| crystal | symmetry | system | method | result | experiment |
|---|---|---|---|---|---|
| Pt-Cu-Al compound Pt$_{3}$CuAl$_{2}$ | P3m1 | +1.2% biaxial strain in the (0001) plane | r²SCAN | wavenumber of the lowest-lying optical phonon at the Brillouin zone centre (negative if imaginary) 34.71 cm^-1 | - |
| Nb$_{2}$AuC (niobium gold carbide) | R$\bar{3}$m | +1.5% biaxial strain in the (10-10) plane | MACE-MPA-0 (machine-learned potential) | wavenumber of the lowest-lying optical phonon at the Brillouin zone centre (negative if imaginary) 62.79 cm^-1 | - |
| SnPb$_{4}$S$_{4}$Se | R$\bar{3}$m | +1% biaxial strain in the (0001) plane | GAM | wavenumber of the lowest-lying optical phonon at the Brillouin zone centre (negative if imaginary) -84.95 cm^-1 | - |
| Ga$_{2}$In$_{3}$N$_{4}$As | R3m | +0.75% uniaxial strain along [0001] | PET-OMAD-S (machine-learned potential) | wavenumber of the lowest-lying optical phonon at the Brillouin zone centre (negative if imaginary) 42.89 cm^-1 | - |
| Ir-In compound Ir$_{3}$In | Pm$\bar{3}$m | - | DFT-LDA | wavenumber of the lowest-lying optical phonon at the Brillouin zone centre (negative if imaginary) 104.8 cm^-1 | - |
| Ag2SiTe3 | C2/c | - | PET-OMat-S (machine-learned potential) | wavenumber of the lowest-lying optical phonon at the Brillouin zone centre (negative if imaginary) -47.89 cm^-1 | - |
| ordered MgPb$_{2}$Te$_{0.5}$S$_{0.5}$Se$_{2}$ | C2/m | - | PET-MAD-S 1.6 (machine-learned potential) | wavenumber of the lowest-lying optical phonon at the Brillouin zone centre (negative if imaginary) 19.68 cm^-1 | - |
| Ti2V3Pd | R-3m | on the lattice of Ti2V3Ni | GGA-PBEsol | wavenumber of the lowest-lying optical phonon at the Brillouin zone centre (negative if imaginary) 154.6 cm^-1 | - |
| CsLuS$_{2}$ (cesium lutetium sulfide) | P6$_{3}$/mmc | - | r²SCAN | wavenumber of the lowest-lying optical phonon at the Brillouin zone centre (negative if imaginary) 35.28 cm^-1 | - |
| Zn2ScPd2 | C2/m | - | PET-MAD-S 1.6 (machine-learned potential) | wavenumber of the lowest-lying optical phonon at the Brillouin zone centre (negative if imaginary) 79.58 cm^-1 | - |
| ZrTi$_{2}$Se$_{6}$ (zirconium titanium selenide) | P$\bar{3}$m1 | -3.6% uniaxial strain along [1-100] | rVV10 | wavenumber of the lowest-lying optical phonon at the Brillouin zone centre (negative if imaginary) 23.60 cm^-1 | - |
| rhombohedral Sb | R-3m | -1% biaxial strain in the (11-20) plane | GGA-PBEsol | wavenumber of the lowest-lying optical phonon at the Brillouin zone centre (negative if imaginary) 80.74 cm^-1 | - |
| VNi2Ag | P4/mmm | on the lattice of VPd2Ag | PET-OMat-S (machine-learned potential) | wavenumber of the lowest-lying optical phonon at the Brillouin zone centre (negative if imaginary) 52.80 cm^-1 | - |
| C15 TaV2 | Fd-3m | -1% uniaxial strain along [110] | HSE | wavenumber of the lowest-lying optical phonon at the Brillouin zone centre (negative if imaginary) 60.40 cm^-1 | - |
| AgSeO3 | P2_1/m | (001) plane strained biaxially by +4.5% | MACE-MPA-0 (machine-learned potential) | wavenumber of the lowest-lying optical phonon at the Brillouin zone centre (negative if imaginary) -328.7 cm^-1 | - |
| Sn$_{3}$SeS$_{5}$ | P3m1 | +0.75% biaxial strain in the (0001) plane | HSE06+D3(BJ) | wavenumber of the lowest-lying optical phonon at the Brillouin zone centre (negative if imaginary) 26.84 cm^-1 | - |
| Bi$_{2}$S$_{3}$ (bismuth(III) sulfide) | P2$_{1}$/c | - | PET-OMat-S+D3(BJ) (machine-learned potential) | wavenumber of the lowest-lying optical phonon at the Brillouin zone centre (negative if imaginary) 22.21 cm^-1 | - |
| MgYAlSi$_{2}$ (magnesium yttrium aluminum silicide) | P3m1 | - | GGA-PBEsol | wavenumber of the lowest-lying optical phonon at the Brillouin zone centre (negative if imaginary) 159.4 cm^-1 | - |
| Rb$_{4}$OSe | P4/mmm | - | r2SCAN+D4 | wavenumber of the lowest-lying optical phonon at the Brillouin zone centre (negative if imaginary) 31.52 cm^-1; average high-frequency dielectric constant 3.229; n$_{avg}$ (long-wavelength limit, mean over directions) 1.797 | - |
| Rh-Pt-Zn compound RhPt$_{2}$Zn | Cmmm | -4.5% biaxial strain in the (001) plane, other dimensions held | HSE | wavenumber of the lowest-lying optical phonon at the Brillouin zone centre (negative if imaginary) 84.62 cm^-1 | - |
| Ga2Al2PAs3 | Cm | - | r²SCAN | wavenumber of the lowest-lying optical phonon at the Brillouin zone centre (negative if imaginary) 73.40 cm^-1; average high-frequency dielectric constant 9.281; n$_{avg}$ (long-wavelength limit, mean over directions) 3.046 | - |
| InGa2Al2Sb5 | Cm | - | PET-OMat-S (machine-learned potential) | wavenumber of the lowest-lying optical phonon at the Brillouin zone centre (negative if imaginary) 39.00 cm^-1 | - |
| Ca$_{2}$TeCl$_{2}$ | P$\bar{3}$m1 | on the lattice of Sr2TeCl2 | GGA-PBEsol | wavenumber of the lowest-lying optical phonon at the Brillouin zone centre (negative if imaginary) 80.44 cm^-1; average high-frequency dielectric constant 4.333; n$_{avg}$ (long-wavelength limit, mean over directions) 2.082; n$_{e}$ − n$_{o}$ -0.134 | - |
| Mg$_{2}$SiO$_{4}$ (magnesium orthosilicate) | I$\bar{4}$2d | at 3 GPa | GGA-PBEsol | wavenumber of the lowest-lying optical phonon at the Brillouin zone centre (negative if imaginary) 148.8 cm^-1; average high-frequency dielectric constant 2.864; n$_{avg}$ (long-wavelength limit, mean over directions) 1.692; n$_{e}$ − n$_{o}$ -0.020 | Mg2SiO4 (forsterite) at ambient pressure: refractive index 1.67 (at 589 nm, single value for birefringent crystal); Mg2SiO4 (forsterite, Pnma) at ambient pressure: size of the birefringence 0.035 (at 589 nm) |